DFT results

formula & symmetry & theory & remark & alloy formation enthalpy from the F$\bar{4}$3m parent compounds CdSe and MgSe [meV/atom] \\
\hline
Mg$_5$CdSe$_6$ & #8 & optB88-vdW & doubtful: it includes the strain energy of another functional's geometry & 0.778 \\